Computed values

HfZrO4 (No. 115), Ti atom occupying a Zr lattice site (TiZr), 1 out of 4 by DFT-PBE (remark: doubtful) -> lattice parameter a 3.621 Å, lattice parameter c 5.095 Å, relative change in volume per atom -2.179 %
Ba4GeBr4 (No. 215), S atom occupying a Br lattice site (SBr) (site 2 of 2), doped with 6.25% sulfur by DFT-PBEsol -> lattice parameter a 7.420 Å, doped-site bond distance d_avg, averaged over the 4 nearest neighbours 2.975 Å, relative change in volume per atom -0.408 %
B2 CoAl (Pm-3m) by DFT-PBEsol -> lattice parameter a 2.823 Å, ρ 6.344 g/cc, mean nearest-neighbor separation 2.444 Å, average distance from Co to its 8 nearest neighbors 2.444 Å [experiment: a = 2.862 Å (CsCl type), density = 6.1 g/cm³]
CdZn5S3Te3 (No. 156) by DFT (LDA) -> lattice parameter a 4.034 Å, lattice parameter c 20.09 Å
SnSi3 (No. 187), In atom occupying a Si lattice site (InSi) (next to 4 Si), 1 out of 24 by DFT-PBE -> lattice parameter a 4.068 Å, lattice parameter c 13.58 Å, doped-site bond distance d_avg, averaged over the 4 nearest neighbours 2.570 Å, relative change in volume per atom 1.723 %
Sc2In2GaN5 (No. 8) by DFT (r2SCAN) -> lattice parameter a 10.50 Å, length of lattice vector b 3.200 Å, lattice parameter c 7.826 Å
BaO2 (No. 62) by DFT (r2SCAN) -> lattice parameter a 8.601 Å, length of lattice vector b 5.366 Å, lattice parameter c 4.331 Å
CaAl2C2 (P2/m) by DFT-PBE -> lattice parameter a 4.229 Å, length of lattice vector b 3.195 Å, lattice parameter c 5.747 Å, ρ 2.650 g/cc, mean nearest-neighbor separation 2.092 Å, angle β between the conventional lattice vectors a and c 107.7 °